InSbSe2Te (R3m)
functional: DFT-LDA
bulk modulus: 40 GPa

AgIn2 (I4/mmm), pressure: 2 GPa
functional: AM05
theoretical band gap: 0.00 eV
expt.: AgIn2 (C16, I4/mcm) at ambient pressure: band gap 0 eV (a metal, no gap)

AlSbP2Br2 (P2/m), pressure: 3 GPa
functional: LAK
density of states within about 0.2 eV of the Fermi level: 0.192 states/eV per atom

RuIrAg2Al5 (Pmm2)
functional: DFT (PBEsol)
density of states within about 0.2 eV of the Fermi level: 0.684 states/eV per atom
spin polarisation near the Fermi level: -21.37 %
largest spin moment on one atom: 0.616 μB

BaAl2ZrO6 (P4/mmm)
functional: DFT-LDA
remark: doubtful: it includes the strain energy of another functional's geometry
formation energy: -3.31 eV per atom

RuCo2Si6 (P-3m1), (11-20) plane strained biaxially by +1%
functional: MACE-MPA-0 (machine-learned potential)
volume: 13.8 Å³ per atom

chalcopyrite cadmium tin phosphide, in the CdSnAs2 lattice
functional: DFT (PBEsol)
bulk modulus: 37 GPa

Fe3Co2Pt (P4/mmm)
functional: RPBE
net magnetic moment: 2.05 μB per atom

Ca2TaSnO6 (P4/mmm)
functional: DFT-LDA
density of states within about 0.2 eV of the Fermi level: 0.417 states/eV per atom

Cd2BiAsSe6 (P31m)
functional: PET-OMat-S (machine-learned potential)
remark: without LO-TO splitting
highest zone-center phonon frequency: 252 cm⁻¹

PdTeSe (P3m1)
functional: DFT (PBE)
theoretical band gap: 0.00 eV

NaBiS2 (R-3m), at 4.5 GPa
functional: PBE+D3
mean electronic relative permittivity: 8.622